Computed values

| formula | space group | functional | result |
|---|---|---|---|
| AuIrSe4 | P2/m, no. 10 | r2SCAN meta-GGA | shortest Se–Se distance 2.45 angstrom; minimum Ir–Se interatomic distance 2.49 angstrom; minimum Au–Se interatomic distance 2.52 angstrom |
| Rb2CdI2Cl2 | I4/mmm, no. 139 | r²SCAN+rVV10 | minimum Cd–Cl interatomic distance 2.64 angstrom; minimum Cd–I interatomic distance 2.92 angstrom; minimum Rb–Cl interatomic distance 3.46 angstrom |